{"compound": "VO2F (vanadium dioxyfluoride)", "space_group": "Cmcm", "system": "temperature: 300", "method": "Boltzmann equation in PET-MAD, on a structure that the potential relaxed and DFT didn't", "mean lattice thermal conductivity at 300 K by the Boltzmann equation in a learned potential [W/(m K)]": 5.38, "lattice thermal conductivity in its best direction at 300 K by the Boltzmann equation in a learned potential [W/(m K)]": 7.93, "mean lattice thermal conductivity with one isotope of each element at 300 K by the Boltzmann equation in a learned potential [W/(m K)]": 5.39, "mean width of the phonons, as a share of their frequency, at 300 K by the Boltzmann equation in a learned potential [%]": 6.10, "share of the lattice thermal conductivity that is tunnelling between modes at 300 K by the Boltzmann equation in a learned potential [%]": 13.00, "share of the heat-carrying phonons' scattering that is by four-phonon collisions at 300 K by the Boltzmann equation in a learned potential [%]": 16.0}
{"compound": "La2CuO4 (lanthanum cuprate)", "space_group": "I4/mmm", "system": "temperature: 300", "method": "Boltzmann equation in PET-MAD, on a structure that the potential relaxed and DFT didn't", "mean lattice thermal conductivity at 300 K by the Boltzmann equation in a learned potential [W/(m K)]": 4.58, "lattice thermal conductivity in its best direction at 300 K by the Boltzmann equation in a learned potential [W/(m K)]": 5.61, "lattice thermal conductivity in its worst direction at 300 K by the Boltzmann equation in a learned potential [W/(m K)]": 2.53, "ratio of the best direction's lattice thermal conductivity to the worst's at 300 K by the Boltzmann equation in a learned potential": 2.21, "mean lattice thermal conductivity with one isotope of each element at 300 K by the Boltzmann equation in a learned potential [W/(m K)]": 4.59, "mean width of the phonons, as a share of their frequency, at 300 K by the Boltzmann equation in a learned potential [%]": 6.08}
{"compound": "YCu2ScO4", "space_group": "R-3m", "system": "temperature: 300", "method": "Boltzmann equation in PET-MAD, on a structure that the potential relaxed and DFT didn't", "mean lattice thermal conductivity at 300 K by the Boltzmann equation in a learned potential [W/(m K)]": 12.64, "lattice thermal conductivity in its best direction at 300 K by the Boltzmann equation in a learned potential [W/(m K)]": 14.05, "lattice thermal conductivity in its worst direction at 300 K by the Boltzmann equation in a learned potential [W/(m K)]": 11.93, "ratio of the best direction's lattice thermal conductivity to the worst's at 300 K by the Boltzmann equation in a learned potential": 1.18, "mean lattice thermal conductivity with one isotope of each element at 300 K by the Boltzmann equation in a learned potential [W/(m K)]": 12.75, "mean width of the phonons, as a share of their frequency, at 300 K by the Boltzmann equation in a learned potential [%]": 2.71}
{"compound": "GaAl2Ge4P3", "space_group": "R3m", "system": "temperature: 300", "method": "Boltzmann equation in PET-MAD, on a structure that the potential relaxed and DFT didn't", "mean lattice thermal conductivity at 300 K by the Boltzmann equation in a learned potential [W/(m K)]": 28.64, "lattice thermal conductivity in its best direction at 300 K by the Boltzmann equation in a learned potential [W/(m K)]": 34.85, "lattice thermal conductivity in its worst direction at 300 K by the Boltzmann equation in a learned potential [W/(m K)]": 16.20, "ratio of the best direction's lattice thermal conductivity to the worst's at 300 K by the Boltzmann equation in a learned potential": 2.15, "mean lattice thermal conductivity with one isotope of each element at 300 K by the Boltzmann equation in a learned potential [W/(m K)]": 30.36, "mean width of the phonons, as a share of their frequency, at 300 K by the Boltzmann equation in a learned potential [%]": 0.48}
{"compound": "CaGe3Te4", "space_group": "R3m", "system": "temperature: 300", "method": "Boltzmann equation in PET-MAD, on a structure that the potential relaxed and DFT didn't", "mean lattice thermal conductivity at 300 K by the Boltzmann equation in a learned potential [W/(m K)]": 2.67, "lattice thermal conductivity in its best direction at 300 K by the Boltzmann equation in a learned potential [W/(m K)]": 2.82, "lattice thermal conductivity in its worst direction at 300 K by the Boltzmann equation in a learned potential [W/(m K)]": 2.37, "ratio of the best direction's lattice thermal conductivity to the worst's at 300 K by the Boltzmann equation in a learned potential": 1.19, "mean lattice thermal conductivity with one isotope of each element at 300 K by the Boltzmann equation in a learned potential [W/(m K)]": 2.72, "mean width of the phonons, as a share of their frequency, at 300 K by the Boltzmann equation in a learned potential [%]": 1.84}
{"compound": "CdSbP", "space_group": "P41", "system": "temperature: 300", "method": "Boltzmann equation in PET-MAD, on a structure that the potential relaxed and DFT didn't", "mean lattice thermal conductivity at 300 K by the Boltzmann equation in a learned potential [W/(m K)]": 1.85, "lattice thermal conductivity in its best direction at 300 K by the Boltzmann equation in a learned potential [W/(m K)]": 1.89, "lattice thermal conductivity in its worst direction at 300 K by the Boltzmann equation in a learned potential [W/(m K)]": 1.83, "ratio of the best direction's lattice thermal conductivity to the worst's at 300 K by the Boltzmann equation in a learned potential": 1.03, "mean lattice thermal conductivity with one isotope of each element at 300 K by the Boltzmann equation in a learned potential [W/(m K)]": 1.86, "mean width of the phonons, as a share of their frequency, at 300 K by the Boltzmann equation in a learned potential [%]": 1.68}
{"compound": "HgGa2SnP4", "space_group": "I-4", "system": "temperature: 300, grain: 50", "method": "Boltzmann equation in PET-MAD, on a structure that the potential relaxed and DFT didn't", "mean lattice thermal conductivity at 300 K by the Boltzmann equation in a learned potential [W/(m K)]": 9.96, "lattice thermal conductivity in its best direction at 300 K by the Boltzmann equation in a learned potential [W/(m K)]": 10.62, "lattice thermal conductivity in its worst direction at 300 K by the Boltzmann equation in a learned potential [W/(m K)]": 8.64, "ratio of the best direction's lattice thermal conductivity to the worst's at 300 K by the Boltzmann equation in a learned potential": 1.23, "mean lattice thermal conductivity with one isotope of each element at 300 K by the Boltzmann equation in a learned potential [W/(m K)]": 10.47, "mean width of the phonons, as a share of their frequency, at 300 K by the Boltzmann equation in a learned potential [%]": 0.59}
{"compound": "CuPd4O5", "space_group": "C2/c", "system": "temperature: 300", "method": "Boltzmann equation in PET-MAD, on a structure that the potential relaxed and DFT didn't", "mean lattice thermal conductivity at 300 K by the Boltzmann equation in a learned potential [W/(m K)]": 32.68, "lattice thermal conductivity in its best direction at 300 K by the Boltzmann equation in a learned potential [W/(m K)]": 36.33, "lattice thermal conductivity in its worst direction at 300 K by the Boltzmann equation in a learned potential [W/(m K)]": 29.84, "ratio of the best direction's lattice thermal conductivity to the worst's at 300 K by the Boltzmann equation in a learned potential": 1.22, "mean lattice thermal conductivity with one isotope of each element at 300 K by the Boltzmann equation in a learned potential [W/(m K)]": 34.50, "mean width of the phonons, as a share of their frequency, at 300 K by the Boltzmann equation in a learned potential [%]": 0.60}
{"compound": "Y2Ge2O7 (yttrium pyrogermanate)", "space_group": "Fd-3m", "system": "temperature: 300", "method": "Boltzmann equation in PET-MAD, on a structure that the potential relaxed and DFT didn't", "mean lattice thermal conductivity at 300 K by the Boltzmann equation in a learned potential [W/(m K)]": 8.00, "lattice thermal conductivity in its best direction at 300 K by the Boltzmann equation in a learned potential [W/(m K)]": 8.00, "lattice thermal conductivity in its worst direction at 300 K by the Boltzmann equation in a learned potential [W/(m K)]": 8.00, "ratio of the best direction's lattice thermal conductivity to the worst's at 300 K by the Boltzmann equation in a learned potential": 1.00, "mean lattice thermal conductivity with one isotope of each element at 300 K by the Boltzmann equation in a learned potential [W/(m K)]": 8.03, "mean width of the phonons, as a share of their frequency, at 300 K by the Boltzmann equation in a learned potential [%]": 1.88}
{"compound": "NaAlSb4", "space_group": "Pnma", "system": "temperature: 300", "method": "Boltzmann equation in PET-MAD, on a structure that the potential relaxed and DFT didn't", "mean lattice thermal conductivity at 300 K by the Boltzmann equation in a learned potential [W/(m K)]": 0.84, "lattice thermal conductivity in its best direction at 300 K by the Boltzmann equation in a learned potential [W/(m K)]": 1.57, "lattice thermal conductivity in its worst direction at 300 K by the Boltzmann equation in a learned potential [W/(m K)]": 0.47, "ratio of the best direction's lattice thermal conductivity to the worst's at 300 K by the Boltzmann equation in a learned potential": 3.35, "mean lattice thermal conductivity with one isotope of each element at 300 K by the Boltzmann equation in a learned potential [W/(m K)]": 0.84, "mean width of the phonons, as a share of their frequency, at 300 K by the Boltzmann equation in a learned potential [%]": 3.41}
{"compound": "MgBeTe2", "space_group": "I-42d", "system": "temperature: 300", "method": "Boltzmann equation in PET-MAD, on a structure that the potential relaxed and DFT didn't", "mean lattice thermal conductivity at 300 K by the Boltzmann equation in a learned potential [W/(m K)]": 17.26, "lattice thermal conductivity in its best direction at 300 K by the Boltzmann equation in a learned potential [W/(m K)]": 18.04, "lattice thermal conductivity in its worst direction at 300 K by the Boltzmann equation in a learned potential [W/(m K)]": 15.71, "ratio of the best direction's lattice thermal conductivity to the worst's at 300 K by the Boltzmann equation in a learned potential": 1.15, "mean lattice thermal conductivity with one isotope of each element at 300 K by the Boltzmann equation in a learned potential [W/(m K)]": 19.96, "mean width of the phonons, as a share of their frequency, at 300 K by the Boltzmann equation in a learned potential [%]": 0.49}
{"compound": "Cs5AlO4", "space_group": "P21/c", "system": "temperature: 300", "method": "Boltzmann equation in PET-MAD, on a structure that the potential relaxed and DFT didn't", "mean lattice thermal conductivity at 300 K by the Boltzmann equation in a learned potential [W/(m K)]": 0.37, "lattice thermal conductivity in its best direction at 300 K by the Boltzmann equation in a learned potential [W/(m K)]": 0.42, "lattice thermal conductivity in its worst direction at 300 K by the Boltzmann equation in a learned potential [W/(m K)]": 0.29, "ratio of the best direction's lattice thermal conductivity to the worst's at 300 K by the Boltzmann equation in a learned potential": 1.43, "mean lattice thermal conductivity with one isotope of each element at 300 K by the Boltzmann equation in a learned potential [W/(m K)]": 0.37, "mean width of the phonons, as a share of their frequency, at 300 K by the Boltzmann equation in a learned potential [%]": 7.59}
{"compound": "RbHgAuSnTe4", "space_group": "C2", "system": "temperature: 300", "method": "Boltzmann equation in PET-MAD, on a structure that the potential relaxed and DFT didn't", "mean lattice thermal conductivity at 300 K by the Boltzmann equation in a learned potential [W/(m K)]": 0.37, "lattice thermal conductivity in its best direction at 300 K by the Boltzmann equation in a learned potential [W/(m K)]": 0.58, "lattice thermal conductivity in its worst direction at 300 K by the Boltzmann equation in a learned potential [W/(m K)]": 0.25, "ratio of the best direction's lattice thermal conductivity to the worst's at 300 K by the Boltzmann equation in a learned potential": 2.29, "mean lattice thermal conductivity with one isotope of each element at 300 K by the Boltzmann equation in a learned potential [W/(m K)]": 0.37, "mean width of the phonons, as a share of their frequency, at 300 K by the Boltzmann equation in a learned potential [%]": 3.83}
{"compound": "FePtSb2Te2", "space_group": "P21", "system": "temperature: 300", "method": "Boltzmann equation in PET-MAD, on a structure that the potential relaxed and DFT didn't", "mean lattice thermal conductivity at 300 K by the Boltzmann equation in a learned potential [W/(m K)]": 10.40, "lattice thermal conductivity in its best direction at 300 K by the Boltzmann equation in a learned potential [W/(m K)]": 10.61, "lattice thermal conductivity in its worst direction at 300 K by the Boltzmann equation in a learned potential [W/(m K)]": 10.10, "ratio of the best direction's lattice thermal conductivity to the worst's at 300 K by the Boltzmann equation in a learned potential": 1.05, "mean lattice thermal conductivity with one isotope of each element at 300 K by the Boltzmann equation in a learned potential [W/(m K)]": 10.59, "mean width of the phonons, as a share of their frequency, at 300 K by the Boltzmann equation in a learned potential [%]": 0.50}
{"compound": "LaZnAlC2", "space_group": "P3m1", "system": "temperature: 300", "method": "Boltzmann equation in PET-MAD, on a structure that the potential relaxed and DFT didn't", "mean lattice thermal conductivity at 300 K by the Boltzmann equation in a learned potential [W/(m K)]": 9.77, "lattice thermal conductivity in its best direction at 300 K by the Boltzmann equation in a learned potential [W/(m K)]": 10.55, "lattice thermal conductivity in its worst direction at 300 K by the Boltzmann equation in a learned potential [W/(m K)]": 8.23, "ratio of the best direction's lattice thermal conductivity to the worst's at 300 K by the Boltzmann equation in a learned potential": 1.28, "mean lattice thermal conductivity with one isotope of each element at 300 K by the Boltzmann equation in a learned potential [W/(m K)]": 10.02, "mean width of the phonons, as a share of their frequency, at 300 K by the Boltzmann equation in a learned potential [%]": 1.57}
{"compound": "MgGa2GeN4", "space_group": "I-42m", "system": "temperature: 300", "method": "Boltzmann equation in PET-MAD, on a structure that the potential relaxed and DFT didn't", "mean lattice thermal conductivity at 300 K by the Boltzmann equation in a learned potential [W/(m K)]": 86.82, "lattice thermal conductivity in its best direction at 300 K by the Boltzmann equation in a learned potential [W/(m K)]": 87.41, "lattice thermal conductivity in its worst direction at 300 K by the Boltzmann equation in a learned potential [W/(m K)]": 85.64, "ratio of the best direction's lattice thermal conductivity to the worst's at 300 K by the Boltzmann equation in a learned potential": 1.02, "mean lattice thermal conductivity with one isotope of each element at 300 K by the Boltzmann equation in a learned potential [W/(m K)]": 94.63, "mean width of the phonons, as a share of their frequency, at 300 K by the Boltzmann equation in a learned potential [%]": 0.39}